A15 V₃Sb by LDA (VWN) => DOS within ~0.2 eV of EF 0.698 states/eV per atom
MgGe₂O₅ (Cmcm) by PBEsol => bulk modulus K 172 GPa
zinc titanium nitride (I4̄2d) by PBEsol => static εr 15.4
zinc-blende BeSe (F-43m), +1.2% biaxial strain in the (111) plane by GFN1-xTB (tight binding) => strain-induced change in total energy 3.381 meV/atom, average of the two in-plane principal stresses (tension taken as positive) 2.577 GPa
NbHfSc₂Ge₂ (P4̄m2), on the lattice of Sc2TiNbGe2 by r2SCAN => DOS within ~0.2 eV of EF 0.714 states/eV per atom
Pt₂ZrS₅Se (Cm) by rVV10 => ΔHf -0.77 eV atom⁻¹
Mg₃CdSeTe₃ (P3m1) by PBEsol => frequency of the lowest Γ-point optical mode (negative values denote imaginary frequencies) 25.66 cm⁻¹, average ε∞ 6.117, isotropically averaged refractive index n(λ → ∞) 2.473
Ag2PbO2 (C2/c) by DD-PBE0 => calculated smallest valence-to-conduction band gap at the same k-point 2.599 eV
Ag₃NaK₄O₄ (I4̄2m) by r2SCAN (remark: doubtful) => average ε∞ 4.553, isotropically averaged refractive index n(λ → ∞) 2.134
CSi₂ (P2/m) by MS2 => DOS within ~0.4 eV of EF 0.147 states/eV per atom
V₄NbZr (F4̄3m), +1% uniaxial strain along [111] by r2SCAN => average volume per atom 15.7 Å³ per atom
SnNa₂MgSSe₃ (Cm), on the lattice of MgAg2SnSSe3 by PET-OMat-S (machine-learned potential) (remark: without LO-TO splitting) => top zone-centre optical mode 332 cm⁻¹
rhombohedral TaBiBa₂O₆, at 10 GPa by PET-MAD-S 1.6 (machine-learned potential) => average volume per atom 14.7 Å³ per atom
TiLaN₂ (R3̄m) by HSE06 => DOS within ~0.2 eV of EF 0.232 states/eV per atom, avg. Fermi velocity vF 7.799 10⁵ m/s
BaLa2Mn (R3m) by PBEsol => DOS within ~0.2 eV of EF 1.440 states/eV per atom, avg. Fermi velocity vF 2.071 10⁵ m/s, spin polarisation in the vicinity of the Fermi level -36.77 %, highest spin magnetic moment among all atomic sites 1.966 μ_B
CdZn3Se4 (P-4m2), -1.5% biaxial strain in the (110) plane by Stillinger-Weber (force field) (remark: without LO-TO splitting) => top zone-centre optical mode 334 cm⁻¹